With r²SCAN on r²SCAN+rVV10 geometries, we obtain for a surface Hf atom (bonded to 6 O, and to F of the adsorbate; 3.0 Å below the adsorbate-free surface's top heavy atom) beside reacted HF (split into F (on Hf) and H (on O)) on am-HfO$_{2}$ with a surface OH concentration of 6.7 per nm² (coverage 0.84 per nm²) (remark: one small patch, and a learned potential made the glass; other products may be lower) a ground-state Bader charge of Hf of 2.70 e and a Bader charge of Hf with the core hole (hole charge included) of 2.86 e.